First-principles data

Y2CuZn2 (space group Immm, no. 71) | r2SCAN | formation energy: -0.28 eV per atom
CsMgPO4 (cesium magnesium phosphate) (space group P2_1/c, no. 14) | r2SCAN | formation energy: -2.73 eV per atom
Pd2Bi3 (space group R-3c) | r2SCAN+rVV10 | formation energy: -0.20 eV per atom
VCo (space group Pm-3m, no. 221) | r2SCAN | formation energy: -0.15 eV per atom